Computed values

When Ga on Al's site next to Mg on Al's site in α-Al2O3 [R-3c] (charge +2, spin 3/2, about C1 symmetry, nucleus: O with 3 Al at 1.90 to 1.99 Å, 2.69 Å from the atom with the most spin, the higher in isotropic coupling's size of 2 such) is calculated with HSE06 hybrid DFT, the isotropic ¹⁷O HFCC is -18.3 MHz, the anisotropic ¹⁷O hyperfine coupling constant b (A∥ = a + 2b) is -40.4 MHz, the ¹⁷O CQ is -12.6 MHz, the asymmetry parameter η is 0.14, the spin-up minus spin-down electron count in the atom's Voronoi cell is 0.801 electrons and the l = 0 projected spin population in the atom's PAW sphere is 0.013 electrons.
When an Y–Y defect pair (YHf–YHf) in HfO₂ [Pca2₁] (charge -1, spin 1/2, about C1 symmetry, nucleus: O with 2 Hf at 2.12 to 2.15 Å, 1 O at 2.37 Å and 1 Y at 2.38 Å, with the most spin) is calculated with HSE06 hybrid DFT (remark: this charge is never the stable one; the electron may be partly the host's own), the isotropic ¹⁷O HFCC is -49.6 MHz, the anisotropic ¹⁷O hyperfine coupling constant b (A∥ = a + 2b) is -104 MHz, the ¹⁷O CQ is -11.5 MHz, the asymmetry parameter η is 0.14, the spin-up minus spin-down electron count in the atom's Voronoi cell is 0.671 electrons and the l = 0 projected spin population in the atom's PAW sphere is 0.011 electrons.
When an Al–F defect pair (Al_{Zr}–Fᵢ) in m-ZrO₂ (charge -1, spin 1/2, about C1 symmetry, nucleus: O with 3 Zr at 2.05 to 2.11 Å, 4.6 Å from the atom with the most spin) is calculated with r²SCAN on HSE06 geometries (remark: this charge is never the stable one; in a test radical the isotropic part was over 25% off the all-electron value), the isotropic ¹⁷O HFCC is -6.07 MHz and the anisotropic ¹⁷O hyperfine coupling constant b (A∥ = a + 2b) is -3.83 MHz.
We ran HSE06 hybrid DFT on Os on Ga's site in beta-Ga2O3 [C2/m] (charge +1, spin 1, on the Ga site with 6 O at a mean 2.00 Å, about Cs symmetry, nucleus: O with 2 Ga at 1.86 to 1.97 Å and 1 Os at 1.99 Å, 1.99 Å from the atom with the most spin, mean of 2 alike) and found that its isotropic ¹⁷O HFCC is -4.76 MHz, its anisotropic ¹⁷O hyperfine coupling constant b (A∥ = a + 2b) is -6.87 MHz, its ¹⁷O CQ is 4.88 MHz, its asymmetry parameter η is 0.59, its spin-up minus spin-down electron count in the atom's Voronoi cell is 0.079 electrons and its l = 0 projected spin population in the atom's PAW sphere is 0.001 electrons.